DFT results

AgCu5 (Cmmm), (010) facet, film 10.9 angstroms in thickness by PBEsol → γ_surf 1.87 J m-2
Hf2Zr3C5 (C2/m), (100) surface, 19.0 Å film by r²SCAN → γ_surf 3.93 J m-2
Li2CdSiS4 (I-4), (100) facet, film 5.6 angstroms in thickness by r²SCAN → γ_surf 0.51 J m-2
CaAuAl2 (Cmcm), (001) surface, 7.0 Å film by TM (remark: doubtful: it includes the strain energy of another functional's geometry) → γ_surf 1.49 J m-2